| compound | space group | case | functional | remark | average nearest-neighbor outward relaxation at the defect site [angstrom] | largest atomic shift in the host crystal [angstrom] |
|---|---|---|---|---|---|---|
| orthorhombic CsCuSe | No. 63 | neutral Se vacancy (VSe), 36-atom cell | r2SCAN | - | -0.090 | 0.138 |
| trigonal TiTa4NbC6 | No. 156 | neutral Ta vacancy (VTa) (site 3 of 4), 48-atom cell | r2SCAN | - | 0.046 | 0.088 |
| cubic Li2CaGe | No. 225 | neutral Li vacancy (VLi), 64-atom cell | r2SCAN | - | -0.171 | 0.453 |
| tetragonal PtAlO4 | No. 109 | neutral Al vacancy (VAl), 24-atom cell | r2SCAN | - | 0.099 | 0.215 |
| tetragonal LiSr2AgO4 | No. 123 | neutral Sr vacancy (VSr), 32-atom cell | r2SCAN | - | 0.125 | 0.131 |
| hexagonal Mg3Y3CuGe2 | No. 189 | neutral Cu-on-Y antisite defect (CuY), 27-atom cell | r2SCAN | - | -0.036 | 0.187 |
| trigonal Zr3Co2In3 | No. 157 | neutral In-on-Co antisite defect (InCo), 24-atom cell | r2SCAN | - | 0.143 | 0.251 |
| Ge3Si | P-1 | neutral Ge vacancy (site 3 of 6), 32-atom cell | r2SCAN | - | -0.595 | 2.083 |
| In6AlP6As | R3m | neutral P vacancy (site 2 of 6), 42-atom cell | r2SCAN | - | -0.308 | 0.590 |
| monoclinic FeSeS | No. 14 | neutral Fe vacancy (VFe), 24-atom cell | HSE06 | - | 0.059 | 0.205 |
| tetragonal TiAg3Zn12 | No. 123 | neutral Zn vacancy (VZn) (site 1 of 5), 32-atom cell | r2SCAN | - | -0.051 | 0.079 |
| monoclinic TiHf2NbC4 | No. 10 | neutral Nb vacancy (VNb), 32-atom cell | r2SCAN | - | 0.094 | 0.101 |
| ScCu8Sn3 | P3m1 | neutral Cu vacancy (site 3 of 4), 36-atom cell | r2SCAN | - | -0.036 | 0.129 |
| ScRhPtZn | F-43m | neutral Pt vacancy, 32-atom cell | r2SCAN | - | -0.088 | 0.177 |
| MgPt6Pd | Fm-3m | neutral Pt-on-Pd antisite, 32-atom cell | r2SCAN | - | 0.001 | 0.003 |
| tetragonal UMn4P2 | No. 136 | neutral U vacancy (VU), 28-atom cell | PBEsol | doubtful | -0.051 | 0.190 |